crystal	space group	system	method	result	experiment
tantalum tungsten selenide (TaWSe<sub>4</sub>)	P-6m2, No. 187	under uniaxial strain of -1% in the [11-20] direction	PBE+D3(BJ)	c 12.71 Å; volumetric mass density 9.205 g/cc; ⟨d<sub>NN</sub>⟩ 2.560 Å; shortest Se–neighbor distance in the first coordination shell 2.544 Å; distance from Se to its farthest first-shell neighbor 2.584 Å; ⟨ε<sub>⊥</sub>⟩ 0.184 %	unstrained W0.50Ta0.50Se2 (alloy, CdCl2 type, R-3m): density = 8.999 g/cm³ (powder, X-ray density)
zircon (ZrSiO<sub>4</sub>)	-	under uniaxial strain of -4.5% in the [110] direction	PET-MAD-S 1.6 (machine-learned potential)	strain energy 10.68 meV atom⁻¹; axial stress under uniaxial loading (tensile positive) -6.904 GPa	-